DFT results

[r2SCAN+rVV10] CuCrP2Se6 (copper chromium selenophosphate) (C2, #5): effective mass of electrons = 1.50 m_e